First-principles data

formula; space group; system; functional; remark; result
yttrium niobate (YNbO4); No. 119; +2% strain along [110], no Poisson relaxation; GGA-PBEsol; -; "energy relative to the unstrained cell 3.934 meV/atom; uniaxial stress, positive in tension 4.675 GPa"
ordered In0.125Al0.875N; No. 156; (10-10) biaxial strain, ε = +2%; MACE-MPA-0+D3(BJ) (machine-learned potential); -; "energy relative to the unstrained cell 8.842 meV/atom; mean in-plane stress, positive in tension 6.384 GPa"
Fe3CoS2Se2; Pm; -3% uniaxial strain along [100], other dimensions held; PET-OMat-S (machine-learned potential); -; "energy relative to the unstrained cell 9.285 meV/atom; uniaxial stress, positive in tension -7.967 GPa"
Hf3Se5Te; -; sheet, uniaxial Δa/a0 = -1.6%, with a the shortest lattice vector; GGA-PBE; -; "energy relative to the unstrained cell 2.211 meV/atom; uniaxial stress, positive in tension -1.034 N/m"
InAsS4; -; sheet, +2% biaxial strain in its plane; GGA-PBE; -; "energy relative to the unstrained cell 6.797 meV/atom; mean in-plane stress, positive in tension 1.535 N/m"
HfMoN2; No. 164; ε_biax = -4.5% in the (0001) plane, all other strains zero; PET-OMat-S (machine-learned potential); -; "energy relative to the unstrained cell 83.28 meV/atom; mean in-plane stress, positive in tension -30.37 GPa"
FeCo3; Pmm2; +1% biaxial strain in the (001) plane; EAM (force field); -; "energy relative to the unstrained cell 1.621 meV/atom; mean in-plane stress, positive in tension 2.317 GPa"
SiBr4; P21/c; +0.75% uniaxial strain along [001]; PET-MAD-S 1.6+D3(BJ) (machine-learned potential); -; "energy relative to the unstrained cell 0.062 meV/atom; uniaxial stress, positive in tension 0.077 GPa"
Al2AsSb; C222; -1.5% uniaxial strain along [100]; GGA-PBE; -; "energy relative to the unstrained cell 1.187 meV/atom; uniaxial stress, positive in tension -0.931 GPa"
TlInP2; No. 160; (11-20) biaxial strain, ε = -1%; r2SCAN meta-GGA; -; "energy relative to the unstrained cell 1.982 meV/atom; mean in-plane stress, positive in tension -1.211 GPa"
TiSO5; Pnma; +4.5% shear strain between [100] and [001]; PET-OMAD-S+D3(BJ) (machine-learned potential); -; "energy relative to the unstrained cell 1.462 meV/atom; shear stress 1.467 GPa"
Mg14SnSb; No. 38; (001) biaxial strain, ε = -1.6%; GGA-PBEsol; doubtful; energy relative to the unstrained cell 3.507 meV/atom